DFT results

ordered Sn0.1875Si0.3125Ge0.5 (R3m), neutral v_Sn (site 1 of 3), 48-atom cell by HSE06 => density of states within about 0.4 eV of the Fermi energy 0.121 states/eV per atom
Ir3S8 (R-3), Cl_S (4-fold site), 1 in 24 by HSE06 => density of states within about 0.4 eV of the Fermi energy 0.025 states/eV per atom
Zr4InN (P2/m) by PBEsol (remark: doubtful: the average over energy may be far from the value at the Fermi level itself, and can even change the other way) => density of states within about 0.4 eV of the Fermi energy 0.749 states/eV per atom
TaNb7N5 (Amm2), neutral Nb vacancy (site 2 of 4), 26-atom cell by HSE06 => density of states within about 0.4 eV of the Fermi energy 0.346 states/eV per atom
TiCu2Al (P4mm), neutral v_Ti (site 3 of 3), 48-atom cell by LDA (VWN) => density of states within about 0.4 eV of the Fermi energy 0.577 states/eV per atom
B2 PdCu (Pm-3m), Re substituting for Pd, 1 in 16 by HSE06 (remark: doubtful: a missing or small moment may come from starting with too little spin, or none) => density of states within about 0.4 eV of the Fermi energy 0.399 states/eV per atom
HfIrCu4 (F-43m), Pd_Ir, 1 in 4 by SOGGA => density of states within about 0.4 eV of the Fermi energy 0.559 states/eV per atom
Ba2Ag3In6 (P-62m) by PBEsol => density of states within about 0.4 eV of the Fermi energy 0.488 states/eV per atom
W2Cr2CN3 (P-6m2), B_C, 1 in 4 by r2SCAN => density of states within about 0.4 eV of the Fermi energy 0.527 states/eV per atom
MgScPd6 (P4/mmm) by vdW-DF-cx => density of states within about 0.4 eV of the Fermi energy 0.811 states/eV per atom
Mg14InBi (P4/mmm), neutral Bi_Mg (site 3 of 5), 32-atom cell by r2SCAN => density of states within about 0.4 eV of the Fermi energy 0.394 states/eV per atom
Sc2Mn2CSi2 (I4/mmm), neutral Sc_i, 35-atom cell by HSE06 => density of states within about 0.4 eV of the Fermi energy 0.448 states/eV per atom, spin polarization near E_F 17.11 %, largest on-site spin moment 1.653 μB
Ca2Zn4Ga3Si (P-4m2), In_Zn (site 3 of 3), 1 in 12 by LDA => density of states within about 0.4 eV of the Fermi energy 0.306 states/eV per atom
A15 Mo3Ir, Pb_Ir, 6.25% Pb by OFR2 => density of states within about 0.4 eV of the Fermi energy 1.095 states/eV per atom
Ti3Sn (Pm-3m), Sc_Ti, 16.7% Sc by WC => density of states within about 0.4 eV of the Fermi energy 1.507 states/eV per atom
ZrTi6Sn4 (C2/m), Al substituting for Sn (12-fold site), 1 in 12 by r2SCAN+SOC => density of states within about 0.4 eV of the Fermi energy 1.014 states/eV per atom